At the PBEsol level, Pd(Rh) in CuAl2-type RhZr₂ (1 in 8) shows a density of states within about 0.4 eV of the Fermi level of 1.235 states/eV per atom.
At the WC level, CoNiPtSi6 (Imm2) shows a density of states within about 0.4 eV of the Fermi level of 0.174 states/eV per atom.